Q: What does ωB97M-V//ωB97X-D3(BJ) give for the gas-phase dissociation Hacnac⁻ → CH3NHC(CH2)CHC(O)CH3 + H⁻ (parent molecule: 4-methylamino-3-penten-2-one) (remark: not checked against measurements; more diffuse functions might bind the anion more; the ion is at best metastable; a dipole-bound anion wouldn't show in this basis)?
A: The reaction energy for dissociation at 0 K is 2.68 eV.

Task: estimate the ωB97M-V//ωB97X-D3(BJ) result for the reaction Ir(SiH3)(CO)4⁺(g) → Ir(CO)4(g) + SiH3⁺(g) (remark: not checked against measurements).
Answer: reaction energy for dissociation at 0 K 3.20 eV

Q: What does ωB97M-V//ωB97X-D3(BJ) give for the gas-phase dissociation Ga(NMe2)2⁺ → Ga(NMe2) + NMe2⁺ (remark: not checked against measurements; a ground state's spin is unsure; the ion is taken intact, though it has a lower isomer)?
A: The reaction energy for dissociation at 0 K is 3.57 eV.

Q: What does ωB97M-V//ωB97X-D3(BJ) give for the gas-phase dissociation Al(vinyl)Cl2⁻ → Al(vinyl)Cl⁻ + Cl (remark: not checked against measurements)?
A: The reaction energy for dissociation at 0 K is 4.21 eV.

Q: What does ωB97M-V//ωB97X-D3(BJ) give for the gas-phase dissociation GeCl3(acac)⁻ → GeCl3 + acac⁻ (acac: acetylacetonato) (remark: not checked against measurements)?
A: The reaction energy for dissociation at 0 K is 1.68 eV.

Task: estimate the ωB97M-V//ωB97X-D3(BJ) result for SnF2(NH2)2⁻(g) → SnF2(NH2)⁻(g) + NH2(g) (remark: not checked against measurements).
Answer: reaction energy for dissociation at 0 K 1.02 eV

Task: estimate the ωB97M-V//ωB97X-D3(BJ) result for the gas-phase dissociation MoCl3(OtBu)⁻ → MoCl3 + OtBu⁻ (remark: not checked against measurements).
Answer: reaction energy for dissociation at 0 K 4.01 eV

Task: estimate the ωB97M-V//ωB97X-D3(BJ) result for gas-phase fragmentation of the MoO2FCl⁻ anion to O⁻ and neutral MoOFCl (remark: not checked against measurements; unsure, as CCSD(T) disagrees).
Answer: reaction energy for dissociation at 0 K 6.91 eV

Q: What does ωB97M-V//ωB97X-D3(BJ) give for the gas-phase dissociation AlMe2(SiH3)⁺ → AlMe2 + SiH3⁺ (remark: not checked against measurements)?
A: The reaction energy for dissociation at 0 K is 2.70 eV.

Q: What does ωB97M-V//ωB97X-D3(BJ) give for the gas-phase dissociation GaMeI2⁺ → GaI2 + CH3⁺ (remark: not checked against measurements)?
A: The reaction energy for dissociation at 0 K is 3.72 eV.

Task: estimate the ωB97M-V//ωB97X-D3(BJ) result for the reaction SnCl2I⁺(g) → SnClI⁺(g) + Cl(g) (remark: not checked against measurements).
Answer: reaction energy for dissociation at 0 K 2.88 eV

Task: estimate the ωB97M-V//ωB97X-D3(BJ) result for the gas-phase dissociation RhF(OH)⁺ → RhF + OH⁺ (remark: not checked against measurements).
Answer: reaction energy for dissociation at 0 K 6.35 eV